Calculated properties

r2SCAN+rVV10 predicts that K6H4S (space group Cmcm) has a mean atomic volume of 25 A^3/atom.
r2SCAN+U gives CoMnAlO4 (space group P4122) a mean atomic volume of 10 A^3/atom.
r2SCAN+rVV10 gives KDySe2 (space group R-3m) a mean atomic volume of 28 A^3/atom.
r2SCAN+rVV10 predicts that NpRb2I4Br2 (space group C2/m) has a mean atomic volume of 41 A^3/atom.
DFT-r2SCAN predicts that Ga3FeNb2 (space group P6_3/mmc) has a mean atomic volume of 15 A^3/atom.
DFT-r2SCAN gives Ca2Rh (space group Fm-3m) a mean atomic volume of 27 A^3/atom.
DFT-r2SCAN predicts that Al2RuZr (space group P4/mmm) has a mean atomic volume of 16 A^3/atom.
r2SCAN+rVV10 predicts that PdFeTe4 (space group P2/m) has a mean atomic volume of 25 A^3/atom.
DFT-r2SCAN predicts that IrFe3Ti4 (space group P4/mmm) has a mean atomic volume of 14 A^3/atom.
DFT-r2SCAN gives Am3Cs2O6 (space group C2/m) a mean atomic volume of 21 A^3/atom.
DFT-r2SCAN gives KSmS2O8 (space group P-1) a mean atomic volume of 14 A^3/atom.
DFT-r2SCAN predicts that Mo2WV (space group P4/mmm) has a mean atomic volume of 15 A^3/atom.